DFT results

[PBEsol against the same mixture] trigonal BeCaO2 (P3_121, no. 152), compare: mixture: formation energy with respect to competing phases (PBEsol) = 28 meV per atom
[PBEsol against the same mixture] cubic Al7Cu16Nd6 (Fm-3m, no. 225), compare: mixture: formation energy with respect to competing phases (PBEsol) = 27 meV per atom
[PBEsol against the same mixture] monoclinic Ta2Ba5O10 (C2, no. 5), compare: mixture: formation energy with respect to competing phases (PBEsol) = 7 meV per atom
[PBEsol against the same mixture] PdAl12 (Cmmm), compare: mixture: formation energy with respect to competing phases (PBEsol) = 39 meV per atom